Simulation summary

When V_Ga near the interface of pseudomorphic Al$_{0.25}$Ga$_{0.75}$N on GaN(0001) (depth 6.2 Å in GaN, interface 1 = Ga-polar (0001) GaN meeting Al$_{0.25}$Ga$_{0.75}$N, 4 N nearest neighbours) is calculated with HSE06 hybrid DFT (remark: one site in one model; the defect moves or rebonds away from this site), the total spin moment in charge state +4 is 1 μB, the closest N–N distance across the vacancy at charge +4 is 1.26 angstrom and the Hirshfeld spin on the main spin-bearing atom, N, q = +4 is 0.76 μB.
When a missing Si atom near the SiO$_2$/4H-SiC(1$\bar{1}$00) interface (site coordinated to 4 C in the 4H-SiC layer, at a distance of 5.6 Å from interface 2) is calculated with HSE06 hybrid DFT (remark: one site in one model), the total spin moment in charge state -1 is 3 μB, the closest C–C distance across the vacancy at charge -1 is 3.31 angstrom and the Hirshfeld spin on the main spin-bearing atom, C, q = -1 is 0.49 μB.
When a Ga vacancy with added H near the interface of Si$_3$N$_4$ on the polar faces of Al$_{0.25}$Ga$_{0.75}$N (3.2 Å into Al$_{0.25}$Ga$_{0.75}$N from its metal-face (0001) plane, which forms interface 1 with Si$_3$N$_4$) is calculated with HSE06 hybrid DFT (remark: one site in one model; the defect moves or rebonds away from this site), the total spin moment in charge state +3 is 1 μB, the length of the shortest bond formed by the H atom, with N, charge state +3 is 1.020 angstrom, the atomic charge of H in the intrinsic atomic orbital basis, charge state +3 is 0.29 e and the Hirshfeld spin on the main spin-bearing atom, Ga, q = +3 is 0.18 μB.
When an N vacancy with added S near the Al$_2$O$_3$/GaN(0001) interface (1.5 Å into the GaN from its (0001) gallium-face interface with Al$_2$O$_3$ (interface 1)) is calculated with HSE06 hybrid DFT (remark: one site in one model), the total spin moment in charge state +1 is 0.00 μB, the length of the shortest bond formed by the S atom, with Ga, charge state +1 is 2.234 angstrom and the atomic charge of S in the intrinsic atomic orbital basis, charge state +1 is -0.13 e.
We ran HSE06 hybrid DFT on N replacing O, plus added H, near the interface of an amorphous HfO$_2$ layer on amorphous InGa$_3$Zn$_2$O$_8$ (z = 2.3 Å into amorphous InGa$_3$Zn$_2$O$_8$, with z = 0 at interface 1) (remark: one site in one model) and found that its total spin moment in charge state +2 is 0.00 μB.
We ran HSE06 hybrid DFT on an O vacancy with added N near the interface of amorphous SiO2 on amorphous InGaZnO4 (5.6 Å into the amorphous SiO2 from interface 1) (remark: one site in one model) and found that its total spin moment in charge state +2 is 1 μB, its length of the shortest bond formed by the N atom, with O, charge state +2 is 1.413 angstrom, its atomic charge of N in the intrinsic atomic orbital basis, charge state +2 is -0.29 e and its Hirshfeld spin on the main spin-bearing atom, N, q = +2 is 0.76 μB.
When oxygen interstitial close to the amorphous HfO$_2$/amorphous SiO$_2$ interface (a-HfO$_2$, distance to interface 2 = 2.1 Å, q = 0: bonds to 1 Hf + 1 Si, q = -2: bonds to 2 Hf + 1 Si) is calculated with HSE06 hybrid DFT (remark: one site in one model; its depth differs with its charge), the total spin moment in charge state -2 is 0.00 μB, the length of the shortest bond formed by the O atom, with Si, charge state -2 is 1.616 angstrom and the atomic charge of O in the intrinsic atomic orbital basis, charge state -2 is -0.85 e.
We ran HSE06 hybrid DFT on a Si dangling bond (backed by three Si, a centre of the Pb family) with B in place of the Si near the interface of SiO$_2$ layer on Si$_{0.75}$Ge$_{0.25}$(110) strained to match silicon in-plane (0.8 Å from interface 2 on the Si$_{0.75}$Ge$_{0.25}$ side) (remark: one site in one model) and found that its total spin moment in charge state 0 is 0.00 μB, its length of the shortest bond formed by the B atom, with Si, charge state 0 is 2.024 angstrom and its atomic charge of B in the intrinsic atomic orbital basis, charge state 0 is -0.54 e.
When gallium on the aluminum site near the interface of a-Al$_2$O$_3$ on a-InGa$_3$Zn$_2$O$_8$ (distance to interface 1 = 5.1 Å, in a-Al$_2$O$_3$, O coordination number 6) is calculated with HSE06 hybrid DFT (remark: one site in one model), the total spin moment in charge state +1 is 1 μB, the length of the shortest bond formed by the Ga atom, with O, charge state +1 is 1.859 angstrom, the atomic charge of Ga in the intrinsic atomic orbital basis, charge state +1 is 1.16 e and the Hirshfeld spin on the main spin-bearing atom, O, q = +1 is 0.63 μB.
We ran HSE06 hybrid DFT on a missing C atom near the Al$_2$O$_3$/4H-SiC(0001) interface (4.0 Å deep in 4H-SiC from interface 1, Al$_2$O$_3$ on the (0001) Si face, 4-fold Si-coordinated site) (remark: one site in one model) and found that its total spin moment in charge state +1 is 1 μB, its closest Si–Si distance across the vacancy at charge +1 is 2.97 angstrom and its Hirshfeld spin on the main spin-bearing atom, Si, q = +1 is 0.20 μB.
When indium on the aluminum site near the interface of a-Al$_2$O$_3$ on a-In$_3$GaZn$_2$O$_8$ (distance to interface 2 = 1.0 Å, in a-Al$_2$O$_3$, O coordination number 5) is calculated with HSE06 hybrid DFT (remark: one site in one model), the total spin moment in charge state 0 is 0.00 μB, the length of the shortest bond formed by the In atom, with O, charge state 0 is 2.059 angstrom and the atomic charge of In in the intrinsic atomic orbital basis, charge state 0 is 1.30 e.
We ran rev-vdW-DF2 on r²SCAN+rVV10 geometries on one H2O molecule on free-standing graphene with a four-atom hole (one C and its three neighbours) (in its physisorption well) and found that its total magnetic moment μ$_{tot}$ (spin contribution) is 0.00 μB.
When an O vacancy near the interface in HfO$_2$/SiO$_2$/Si(110) (Si-coordinated site (CN = 2) in a-SiO$_2$, d = 0.8 Å from interface 1, upper Si(110) face in contact with SiO$_2$) is calculated with HSE06 hybrid DFT (remark: one site in one model), the total spin moment in charge state 0 is 0.00 μB and the closest Si–Si distance across the vacancy at charge 0 is 2.51 angstrom.
We ran HSE06 hybrid DFT on (V_O + H) near the interface of polar-oriented GaN with overlying SiO$_2$ (SiO$_2$/GaN interface #1 (Ga-polar, (0001)), 2.5 Å on the amorphous SiO$_2$ side) (remark: one site in one model; the passivant doesn't stay bonded at the defect; the defect moves or rebonds away from this site) and found that its total spin moment in charge state +3 is 0.00 μB, its length of the shortest bond formed by the H atom, with O, charge state +3 is 0.978 angstrom and its atomic charge of H in the intrinsic atomic orbital basis, charge state +3 is 0.42 e.
When an O vacancy with added N near the interface of amorphous Al2O3 on amorphous InGaZn4O7 (1.0 Å into the amorphous InGaZn4O7 from interface 1) is calculated with HSE06 hybrid DFT (remark: one site in one model), the total spin moment in charge state +4 is 1 μB, the length of the shortest bond formed by the N atom, with O, charge state +4 is 1.313 angstrom, the atomic charge of N in the intrinsic atomic orbital basis, charge state +4 is 0.13 e and the Hirshfeld spin on the main spin-bearing atom, N, q = +4 is 0.52 μB.
When an As dangling bond (backed by two Ga and one As) with added OH near the interface of Al2O3 on As-terminated GaAs(001) (1.2 Å from interface 2 on the GaAs side, bottom As-terminated GaAs(001) surface in contact with Al$_2$O$_3$) is calculated with HSE06 hybrid DFT (remark: one site in one model; the passivant also bonds to other atoms), the total spin moment in charge state -1 is 1 μB and the Hirshfeld spin on the main spin-bearing atom, As, q = -1 is 0.29 μB.